First-principles data

Within RPBE on r²SCAN geometries, substitutional Rh on the Ni site in amorphous Ni55W45 (averaged over sites) (remark: not checked against measurements; a learned potential made the glass; sites were chosen for an easy hop of the host's atom) is found to have an E_b(solute–V_Ni), neighbouring pair, positive for attraction of 0.06 eV.
Al on Ni's site in amorphous Ni60Nb40 (mean over sites) was studied in RPBE on r²SCAN geometries (remark: not checked against measurements; a learned potential made the glass; only 1 site gave a value; sites were chosen for an easy hop of the host's atom), where its E_b(solute–V_Ni), neighbouring pair, positive for attraction equals 0.05 eV and its migration barrier into a neighboring Ni vacancy equals 0.03 eV.
Ru on Ni's site in amorphous Ni50Zr50 (mean over sites) was studied in DFT-r2SCAN (remark: not checked against measurements; a learned potential made the glass; only 1 site gave a value; sites were chosen for an easy hop of the host's atom), where its E_b(solute–V_Ni), neighbouring pair, positive for attraction equals -0.06 eV and its migration barrier into a neighboring Ni vacancy equals 0.63 eV.
Ir on Ni's site in amorphous Ni60Nb40 (mean over sites) was studied in DFT-r2SCAN (remark: not checked against measurements; a learned potential made the glass; only 2 sites gave a value; sites were chosen for an easy hop of the host's atom), where its E_b(solute–V_Ni), neighbouring pair, positive for attraction equals 0.16 eV and its migration barrier into a neighboring Ni vacancy equals 0.47 eV.
substitutional Ir on the Ni site in amorphous Ni55W45 (averaged over sites) was studied in RPBE on r²SCAN geometries (remark: not checked against measurements; a learned potential made the glass; sites were chosen for an easy hop of the host's atom), where its E_b(solute–V_Ni), neighbouring pair, positive for attraction equals 0.08 eV and its migration barrier into a neighboring Ni vacancy equals 0.86 eV.
substitutional Rh on the Ni site in amorphous Ni50Zr50 (averaged over sites) was studied in PBEsol on r²SCAN geometries (remark: not checked against measurements; a learned potential made the glass; only 1 site gave a value; sites were chosen for an easy hop of the host's atom), where its E_b(solute–V_Ni), neighbouring pair, positive for attraction equals -0.10 eV and its migration barrier into a neighboring Ni vacancy equals 0.48 eV.
substitutional Cu on the Ni site in amorphous Zr61Ni39 (averaged over sites) was studied in PBEsol on r²SCAN geometries (remark: not checked against measurements; a learned potential made the glass; only 2 sites gave a value; sites were chosen for an easy hop of the host's atom), where its E_b(solute–V_Ni), neighbouring pair, positive for attraction equals -0.09 eV and its migration barrier into a neighboring Ni vacancy equals 0.16 eV.
substitutional W on the Ni site in amorphous Ni50Ta50 (averaged over sites) was studied in PBEsol on r²SCAN geometries (remark: not checked against measurements; a learned potential made the glass; only 2 sites gave a value; sites were chosen for an easy hop of the host's atom), where its E_b(solute–V_Ni), neighbouring pair, positive for attraction equals 0.21 eV.